hexagonal rubidium nickel fluoride (RbNiF3) (P63/mmc, No. 194)
functional: r2SCAN+U
formation energy per atom: -2.6 eV atom⁻¹